Calculated properties

We ran G0W0@ωB97X-D3(BJ)//ωB97X-D3(BJ) on gaseous FeI2(CO)4 (name: tetracarbonyldiiodoiron) (remark: not checked against measurements) and found that its ionization energy of occupied level 13, counted from the highest, degenerate levels grouped is 20.5 eV, its ionization energy of occupied level 14, counted from the highest, degenerate levels grouped is 21.2 eV and its ionization energy of occupied level 15, counted from the highest, degenerate levels grouped is 36.3 eV.
We ran G0W0@ωB97X-D3(BJ)//ωB97X-D3(BJ) on gaseous Si(NsBu2) (name: (di-sec-butylamido)silicon) (remark: not checked against measurements) and found that its ionization energy of occupied level 13, counted from the highest, degenerate levels grouped is 14.6 eV, its ionization energy of occupied level 14, counted from the highest, degenerate levels grouped is 15.1 eV, its ionization energy of occupied level 15, counted from the highest, degenerate levels grouped is 15.7 eV, its ionization energy of occupied level 16, counted from the highest, degenerate levels grouped is 16.0 eV, its ionization energy of occupied level 17, counted from the highest, degenerate levels grouped is 16.5 eV and its ionization energy of occupied level 18, counted from the highest, degenerate levels grouped is 19.0 eV.
When gaseous MoH(CO)4 (name: tetracarbonylhydridomolybdenum) is calculated with G0W0@ωB97X-D3(BJ)//ωB97X-D3(BJ) (remark: not checked against measurements), the ionization energy of occupied level 13, counted from the highest, degenerate levels grouped is 34.6 eV.
When gaseous GeCl2(OMe) (name: dichloro(methoxo)germanium) is calculated with G0W0@ωB97X-D3(BJ)//ωB97X-D3(BJ) (remark: not checked against measurements), the ionization energy of occupied level 13, counted from the highest, degenerate levels grouped is 13.9 eV, the ionization energy of occupied level 14, counted from the highest, degenerate levels grouped is 15.2 eV, the ionization energy of occupied level 15, counted from the highest, degenerate levels grouped is 15.6 eV, the ionization energy of occupied level 16, counted from the highest, degenerate levels grouped is 16.1 eV, the ionization energy of occupied level 17, counted from the highest, degenerate levels grouped is 17.9 eV and the ionization energy of occupied level 18, counted from the highest, degenerate levels grouped is 18.3 eV.
When gaseous GeCl2(OiPr) (name: dichloro(isopropoxo)germanium) is calculated with G0W0@ωB97X-D3(BJ)//ωB97X-D3(BJ) (remark: not checked against measurements), the ionization energy of occupied level 13, counted from the highest, degenerate levels grouped is 13.5 eV, the ionization energy of occupied level 14, counted from the highest, degenerate levels grouped is 13.8 eV, the ionization energy of occupied level 15, counted from the highest, degenerate levels grouped is 14.2 eV, the ionization energy of occupied level 16, counted from the highest, degenerate levels grouped is 14.2 eV, the ionization energy of occupied level 17, counted from the highest, degenerate levels grouped is 15.2 eV and the ionization energy of occupied level 18, counted from the highest, degenerate levels grouped is 15.4 eV.
We ran G0W0@ωB97X-D3(BJ)//ωB97X-D3(BJ) on gaseous Ge(Me-amd)2 (name: bis(N,N'-dimethylacetamidinato)germanium) and found that its ionization energy of occupied level 13, counted from the highest, degenerate levels grouped is 15.9 eV, its ionization energy of occupied level 14, counted from the highest, degenerate levels grouped is 16.2 eV, its ionization energy of occupied level 15, counted from the highest, degenerate levels grouped is 16.4 eV, its ionization energy of occupied level 16, counted from the highest, degenerate levels grouped is 16.9 eV and its ionization energy of occupied level 17, counted from the highest, degenerate levels grouped is 17.7 eV.
When gaseous TiCpCl2 (name: dichloro(cyclopentadienyl)titanium) is calculated with G0W0@ωB97X-D3(BJ)//ωB97X-D3(BJ) (remark: not checked against measurements), the ionization energy of occupied level 13, counted from the highest, degenerate levels grouped is 23.4 eV, the ionization energy of occupied level 14, counted from the highest, degenerate levels grouped is 23.8 eV and the ionization energy of occupied level 15, counted from the highest, degenerate levels grouped is 27.9 eV.
When gaseous CoOCl2 (name: dichlorooxocobalt) is calculated with G0W0@ωB97X-D3(BJ)//ωB97X-D3(BJ) (remark: not checked against measurements), the ionization energy of occupied level 13, counted from the highest, degenerate levels grouped is 14.2 eV, the ionization energy of occupied level 14, counted from the highest, degenerate levels grouped is 14.6 eV, the ionization energy of occupied level 15, counted from the highest, degenerate levels grouped is 15.3 eV, the ionization energy of occupied level 16, counted from the highest, degenerate levels grouped is 15.4 eV, the ionization energy of occupied level 17, counted from the highest, degenerate levels grouped is 15.6 eV and the ionization energy of occupied level 18, counted from the highest, degenerate levels grouped is 16.4 eV.
When gaseous VCl3(SH) (name: trichloro(sulfanyl)vanadium) is calculated with G0W0@ωB97X-D3(BJ)//ωB97X-D3(BJ) (remark: not checked against measurements), the ionization energy of occupied level 13, counted from the highest, degenerate levels grouped is 13.9 eV, the ionization energy of occupied level 14, counted from the highest, degenerate levels grouped is 13.9 eV, the ionization energy of occupied level 15, counted from the highest, degenerate levels grouped is 14.9 eV, the ionization energy of occupied level 16, counted from the highest, degenerate levels grouped is 14.9 eV, the ionization energy of occupied level 17, counted from the highest, degenerate levels grouped is 23.0 eV and the ionization energy of occupied level 18, counted from the highest, degenerate levels grouped is 25.0 eV.
When gaseous PCl2(NiPr2) (name: dichloro(diisopropylamino)phosphine) is calculated with G0W0@ωB97X-D3(BJ)//ωB97X-D3(BJ), the ionization energy of occupied level 13, counted from the highest, degenerate levels grouped is 14.5 eV, the ionization energy of occupied level 14, counted from the highest, degenerate levels grouped is 15.2 eV, the ionization energy of occupied level 15, counted from the highest, degenerate levels grouped is 15.4 eV, the ionization energy of occupied level 16, counted from the highest, degenerate levels grouped is 16.1 eV, the ionization energy of occupied level 17, counted from the highest, degenerate levels grouped is 16.9 eV and the ionization energy of occupied level 18, counted from the highest, degenerate levels grouped is 17.8 eV.
We ran G0W0@ωB97X-D3(BJ)//ωB97X-D3(BJ) on gaseous Ru(CO)(PMe3) (name: carbonyl(trimethylphosphine)ruthenium) (remark: not checked against measurements; a ground state's spin is unsure) and found that its ionization energy of occupied level 13, counted from the highest, degenerate levels grouped is 15.1 eV, its ionization energy of occupied level 14, counted from the highest, degenerate levels grouped is 15.4 eV, its ionization energy of occupied level 15, counted from the highest, degenerate levels grouped is 17.1 eV, its ionization energy of occupied level 16, counted from the highest, degenerate levels grouped is 18.0 eV, its ionization energy of occupied level 17, counted from the highest, degenerate levels grouped is 22.5 eV and its ionization energy of occupied level 18, counted from the highest, degenerate levels grouped is 24.4 eV.
When gaseous Sc(SMe)3 (name: tris(methanethiolato)scandium) is calculated with G0W0@ωB97X-D3(BJ)//ωB97X-D3(BJ) (remark: not checked against measurements), the ionization energy of occupied level 13, counted from the highest, degenerate levels grouped is 24.5 eV and the ionization energy of occupied level 14, counted from the highest, degenerate levels grouped is 38.8 eV.
We ran G0W0@ωB97X-D3(BJ)//ωB97X-D3(BJ) on gaseous Cu(acac)(PH3) (name: (acetylacetonato)(phosphine)copper) (remark: not checked against measurements) and found that its ionization energy of occupied level 13, counted from the highest, degenerate levels grouped is 14.0 eV, its ionization energy of occupied level 14, counted from the highest, degenerate levels grouped is 14.6 eV, its ionization energy of occupied level 15, counted from the highest, degenerate levels grouped is 14.7 eV, its ionization energy of occupied level 16, counted from the highest, degenerate levels grouped is 15.5 eV, its ionization energy of occupied level 17, counted from the highest, degenerate levels grouped is 15.7 eV and its ionization energy of occupied level 18, counted from the highest, degenerate levels grouped is 16.9 eV.
When gaseous Hf(NHMe)4 (name: tetrakis(methylamido)hafnium) is calculated with G0W0@ωB97X-D3(BJ)//ωB97X-D3(BJ) (remark: not checked against measurements), the ionization energy of occupied level 13, counted from the highest, degenerate levels grouped is 26.1 eV and the ionization energy of occupied level 14, counted from the highest, degenerate levels grouped is 39.3 eV.
We ran G0W0@ωB97X-D3(BJ)//ωB97X-D3(BJ) on gaseous MoMeF3 (name: trifluoro(methyl)molybdenum) (remark: not checked against measurements) and found that its ionization energy of occupied level 13, counted from the highest, degenerate levels grouped is 36.8 eV.